First-principles data

| crystal | case | theory | result |
|---|---|---|---|
| gaseous SiF4(NMe3) | name: tetrafluoro(trimethylamine)silicon | ωB97M-V without VV10//ωB97X-D3(BJ) | total dipole moment 6.11 D |
| an isolated pair of neutral Sc and In atoms | lowest electronic state found, positive if the In end is positive | scalar-relativistic r2SCAN | permanent dipole moment (PDM) at R = 0.3 Å 2.74 D; permanent dipole moment (PDM) at R = 0.35 Å 1.75 D; permanent dipole moment (PDM) at R = 0.4 Å -2.66 D; permanent dipole moment (PDM) at R = 0.45 Å -3.07 D; permanent dipole moment (PDM) at R = 0.5 Å -3.16 D; permanent dipole moment (PDM) at R = 0.6 Å -3.99 D |
| gaseous Ru(Si(OSiH3)3)(C2H5)(CH3)Cp(CO) | - | ωB97X-D3(BJ) | permanent dipole moment 3.56 D |
| gaseous GaMe2(CF3) | name: dimethyl(trifluoromethyl)gallium | ωB97M-V without VV10//ωB97X-D3(BJ) | total dipole moment 3.36 D |
| gaseous XeF2 | name: xenon difluoride | ωB97M-V without VV10//ωB97X-D3(BJ) | total dipole moment 0.00 D |
| gaseous ScCl3(NH3) | name: amminetrichloroscandium | ωB97M-V without VV10//ωB97X-D3(BJ) | total dipole moment 5.52 D |
| gaseous Si(OH)3 | name: trihydroxosilicon | ωB97M-V without VV10//ωB97X-D3(BJ) | total dipole moment 1.44 D |
| gaseous SiH2Br2 | - | PBE0-D3(BJ) | total dipole moment 1.04 D; energy of the highest occupied molecular orbital -8.60 eV; calculated E_LUMO − E_HOMO 7.78 eV; zero-point vibrational energy (ZPVE) 50.9 kJ mol⁻¹; S° at T = 298 K 310 J/(mol K); harmonic vibrational frequency of the most intense IR band 832 1/cm |
| gaseous Zn(C14H24N)(Et) (C14H24N has SMILES Cc1c(C)c(C)[c-](CCCN(C)C)c1C) | from the crystal with space group Pna21, 4 formula units per primitive cell | rev-vdW-DF2 | total dipole moment 4.24 D; mean distance between bonded zinc and carbon atoms 2.110 Å; mean distance between bonded zinc and nitrogen atoms 2.348 Å |
| gaseous AlEt3(py) | py: pyridine | PBE0-D3(BJ) | total dipole moment 6.55 D; energy of the highest occupied molecular orbital -6.06 eV; calculated E_LUMO − E_HOMO 4.00 eV; zero-point vibrational energy (ZPVE) 747.7 kJ mol⁻¹; S° at T = 298 K 553 J/(mol K); harmonic vibrational frequency of the most intense IR band 3015 1/cm |
| gaseous MoCl2(CO)2 | name: dicarbonyldichloromolybdenum | ωB97M-V without VV10//ωB97X-D3(BJ) | total dipole moment 0.55 D |
| gaseous AlCl2(OiPr) | - | PBE0-D3(BJ) | total dipole moment 2.24 D; energy of the highest occupied molecular orbital -8.49 eV; calculated E_LUMO − E_HOMO 7.48 eV; zero-point vibrational energy (ZPVE) 268.0 kJ mol⁻¹; S° at T = 298 K 407 J/(mol K); harmonic vibrational frequency of the most intense IR band 1217 1/cm |